Simulation summary

According to r2SCAN + T-matrix and Boltzmann transport, Zr(In) in ZB indium arsenide (N_defect = 1e20 cm^-3, charge state +1, free-carrier scattering omitted) (remark: this method missed its lab check on dopants that give free carriers; the defect's scattering is probably a little low; the host's gap nearly or wholly closes in this functional) has a lattice thermal conductivity at 300 K (free paths limited by boundaries to 20 nm) of 2.83 W/(m K), a lattice thermal conductivity at 300 K (free paths limited by boundaries to 100 nm) of 5.69 W/(m K) and a lattice thermal conductivity at 300 K (free paths limited by boundaries to 1000 nm) of 10.5 W/(m K).